Simulation summary

crystal, symmetry, case, functional, remark, result
amorphous In-Ga-Zn oxide (In:Ga:Zn = 2:1:1), -, "O atom (bonded to 2 In and 1 Ga; 3.74 Å from the defect) at interstitial H (charge -1; as H on metal; nearest metals In at 1.8 Å, In at 1.9 Å, Ga at 2.8 Å, In at 3.4 Å and Ga at 3.5 Å)", r²SCAN, such values missed their lab check; a learned potential made the glass; usually not the lowest form at this charge, electric quadrupole coupling constant C_Q of the O-17 nucleus 4.42 MHz; EFG tensor asymmetry 0.24
amorphous InGaZnO4, -, "Zn atom (bonded to 5 O; 3.62 Å from the defect) at an O vacancy holding two H (charge 0; as two H on metals; the missing O was bonded to 3 In and 1 Ga; nearest metals Ga at 1.7 Å, In at 2.1 Å, In at 2.3 Å, In at 2.6 Å and Zn at 3.4 Å)", r²SCAN, not checked against measurements; a learned potential made the glass; with the core hole its sign may differ, "Zn 1s binding energy shift in the initial-state approximation, relative to the Zn mean in the pristine film 0.19 eV; initial-state ΔBE(Zn 1s) vs. the same atom without the defect 0.26 eV"
polar orthorhombic (Pca21) HfO2 with Sb on 18.8% of the cation sites and compensating vacancies on 4.69% of the O sites, -, "stress-free, one quasi-random Hf26Sb6O61 cell, uniform polarization reversal with the polar and spacer layers swapping roles", HSE06 on r²SCAN+rVV10 geometries, "not checked against measurements; may be too low, as this method's own top may lie elsewhere; another path to the same state is lower", switching barrier Eb 41.5 meV per formula unit
reaction Ga(CF3)3(g) → Ga(CF3)2(g) + CF3(g), -, -, B2GP-PLYP-D3(BJ)//ωB97X-D3(BJ), not checked against measurements, bond cleavage energy at 0 K 2.91 eV
B19 MoPt, -, c > a > b, r²SCAN + Boltzmann transport with electron-phonon scattering, this method missed its lab check on Hall coefficients for a constant mean free path; so anisotropic that a polycrystal's value can lie far from the mean, "ordinary Hall coefficient for B ∥ a and ωcτ ≪ 1 at 295 K (RH < 0 for electrons) 4.87 ×10⁻¹⁰ m³/C; normal Hall coefficient at 295 K (low field along b, negative for n-type conduction) 6.36 ×10⁻¹⁰ m³/C; weak-field ordinary Hall constant at 295 K for a c-axis field (positive if hole-like) 2.32 ×10⁻¹⁰ m³/C; 295 K ordinary Hall coeff. (low field, avg. over directions, − for electrons, + for holes) 4.51 ×10⁻¹⁰ m³/C; Hall mobility μH limited by electron-phonon scattering (T = 295 K, from orientationally averaged quantities) 25 cm² V⁻¹ s⁻¹"
hydroxylated α-cristobalite SiO2(101) with 4.9 single silanols per nm², -, "reaction O-MoCl4* + N2H4 → O-MoCl3(NHNH2)* + HCl (co-reactant's ligand exchange; following O-H* + MoCl5 → O-MoCl4* + HCl; the grafted Mo is bonded to one O of the surface), lateral cell area of 1.63 nm²", transition-state theory on r²SCAN+rVV10, this method missed its lab check on barriers; a lower path may exist, "log k (base 10, s⁻¹) referenced to the adsorbed state, T = 100 °C -5.0; log k (base 10, s⁻¹) referenced to the adsorbed state, T = 200 °C -1.3; log k (base 10, s⁻¹) referenced to the adsorbed state, T = 300 °C 1.0; log k (base 10, s⁻¹) referenced to the adsorbed state, T = 400 °C 2.7"
amorphous 3:1:1 indium-gallium-zinc oxide, -, "O atom (bonded to 2 In and 1 Ga; 2.29 Å from the defect) at an O vacancy holding two H (charge +2; as one H on metal and a hydroxyl; the missing O was bonded to 2 In and 2 Zn; nearest metals In at 2.0 Å, Zn at 2.2 Å, In at 2.4 Å, Zn at 2.7 Å and Zn at 3.1 Å)", r²SCAN, "such values missed their lab check; a learned potential made the glass; the sign means little, as η is near 1", electric quadrupole coupling constant C_Q of the O-17 nucleus -2.11 MHz; EFG tensor asymmetry 0.93
hydrolysis of the Si–O bond of Si(CH3)(OH)2-OSiH3 (a low-k organosilicate cluster model) in aqueous solution, -, "in neat water with 3 additional explicit waters, associative route", ωB97M-V/SMD//B3LYP-D4, this method missed its lab check, Gibbs free energy barrier at 25 °C (largest rise from the reactants or any preceding minimum) 108.6 kJ/mol; log10 of the pseudo-first-order Eyring rate constant per bond in s⁻¹ at 25 °C in pure water -6.2
cobalt aluminide (CoAl), Pm-3m, "B interstitial defect, lowest-energy site, B coordinated by 2 Co and 4 Al, B from B2H6 with H2 as by-product", r²SCAN+rVV10 on rescaled r²SCAN geometries, "not checked against measurements; run without spin, though r2SCAN would give the crystal moments", heat of solution without zero-point correction 3.52 eV; dissolution energy with r2SCAN zero-point correction 3.22 eV
beta-gallium oxide, -, "Mn on the Ga site, at the Ga site with 6 O neighbors (average distance 2.00 Å), spin moment 3 μB in the +1 charge state and 4 μB in the 0 charge state", r²SCAN, this method missed its lab check, (1+/0) level relative to the valence band maximum 1.87 eV; donor ionization energy (1+/0) 1.15 eV
wurtzite-type Al0.75Sc0.25N containing Hf at 6.25% of cation sites and charge-balancing cation vacancies at 2.08% of cation sites, -, "(0001) layer biaxially strained by -3%, one quasi-random Al32Sc12Hf3N48 structure, one polar domain", r²SCAN+rVV10, this method missed its lab check, "piezoelectric modulus d33,f of a laterally clamped film along the surface normal 6.93 pm/V"
polar Pca2_1 Hf0.5Zr0.5O2(001) slab between the W faces of two WN(0001) electrodes shorted together, -, "8 cation layers, ordered cation arrangement, NiAs-type WN pseudomorphic to the film, single ferroelectric domain, abrupt junctions, P relative to centrosymmetric cubic fluorite", r²SCAN+rVV10, not checked against measurements; the electrode is strained by up to 7.2%, "through-thickness electric field in the film (positive along P, negative against it) -0.3 MV/cm"
adsorbate-free Mo(110) surface, -, "ordered monolayer of the amine C4H11N (R-NH2 → RNH2*, R = butyl), molecules packed at 4.09 per nm², 2 to a cell", r²SCAN+rVV10 on rev-vdW-DF2 geometries, this kind of calculation missed its lab check; such changes were mostly too negative, WF shift vs. uncoated substrate -2.61 eV
an isolated pair of neutral Ga and Sr atoms, -, "lowest electronic state found, classical scattering by the repulsive part of the potential, by centre-of-mass energy", scalar-relativistic LDA, not checked against measurements, diffusion cross-section Q⁽¹⁾ at E = 100 eV 4.26 Å²; diffusion cross-section Q⁽¹⁾ at E = 300 eV 2.56 Å²; diffusion cross-section Q⁽¹⁾ at E = 1000 eV 1.41 Å²; diffusion cross-section Q⁽¹⁾ at E = 3000 eV 0.741 Å²
alpha-quartz germanium dioxide, P3121, "Ge monovacancy, charge -3, spin 1/2, about C1 symmetry, nucleus: O with 2 Ge at 1.74 to 1.91 Å, part of the defect, 3.72 Å from the atom with the most spin", HSE06, this charge is never the stable one, principal component of A(¹⁷O) with the smallest absolute value 0.22 MHz; ¹⁷O principal hyperfine coupling constant (middle by magnitude) 0.23 MHz; ¹⁷O A-tensor eigenvalue of largest magnitude -0.46 MHz; core contribution to the ¹⁷O Fermi contact term 0.03 MHz
α-silicon nitride, P31c, "Sb on the Si site, Wyckoff 6c, CN = 4 (N), d_avg = 1.74 Å", r²SCAN, -, QTAIM charge of the Sb atom with the defect in the +1 charge state 2.60 e; QTAIM charge of the Sb atom with the defect in the -1 charge state 1.71 e; QTAIM charge of the Sb atom with the defect in the -2 charge state 1.23 e; QTAIM charge of the Sb atom with the defect in the -3 charge state 0.71 e